Calculated properties

r2SCAN+rVV10 gives TlSnS3 (P-1) an effective hole mass along a direction tilted 19° from the c axis of 0.66 m_e, a hole effective mass at 14° from the normal to the ac plane of 2.2 m_e and a hole mass 24° off the bc-plane normal of 4.4 m_e.

r2SCAN+U gives Ba₂Cu₂VF₁₂ (P1̄) a hole effective mass at 10 degrees from the crystallographic a direction of 14 m_e and a hole effective mass along a direction 8° from [011̄] of 27 m_e.